First-principles data

HfZr3O8 in Pmm2, -0.8% uniaxial strain along [010]; HSE06@PBE; calculated minimum direct band gap: 6.266 eV
Pb₂Hg₃SeTe₄ in Imm2, orthorhombic; TPSS; calculated minimum direct band gap: 0.749 eV
SrCaZr₂O₆ in I-42m, tetragonal; HSE06@PBE; calculated minimum direct band gap: 5.665 eV
Cu₂Nb₄O₁₁ in C2/m, monoclinic; PBE0; calculated minimum direct band gap: 2.417 eV